First-principles data

According to rev-vdW-DF2, Cl$_{2}$Cu [C2/m] (at the lattice parameters of CuBr$_{2}$) has an avg. NN distance r$_{NN}$ of 2.321 Å and an average Cl-site bond length (2 nearest neighbors) of 2.321 Å.
According to rVV10, SSe$_{7}$Sn$_{3}$Ta [P3m1] (under biaxial strain of -1% in the (0001) plane) has an average DOS within approximately ±0.4 eV of the Fermi level of 0.254 states/eV per atom, a strain energy of 1.879 meV/atom and an avg. in-plane stress (+ = tension) of -1.230 GPa.
At the PBEsol level, FrCsNaSb [P-3m1] shows a C$_{33}$ of 11.50 GPa, a C$_{44}$ of 8.29 GPa, a Poisson's ratio (Hill) of 0.244, a polycrystalline longitudinal sound velocity of 2.096 km/s, a transverse sound velocity v$_{t}$ of the polycrystalline aggregate of 1.220 km/s and a Debye temperature derived from elastic moduli of 113.3 K.
At the HSEsol level, ZrTaSnS6 [Cm] shows a computed band gap of 0.0 eV.
According to HSE06, Ge$_{6}$VZr$_{2}$ [C222] has a formation energy per atom of -0.4 eV per atom.
According to HSE06, Ge$_{4}$MnS$_{5}$ [I4] (FM state) has a computed band gap of 0.6 eV.
At the MS1 level, C$_{12}$H$_{8}$N$_{2}$Te$_{4}$ [P-1] (at 0.5 GPa) shows an average DOS within approximately ±0.4 eV of the Fermi level of 0.080 states/eV per atom.
According to PBEsol+DMFT, BaCuO$_{2}$ [Cmmm] has a largest paramagnetic-state d-shell local moment at long times of 0.781 μB and a largest instantaneous d-shell magnetic moment of 0.916 μB.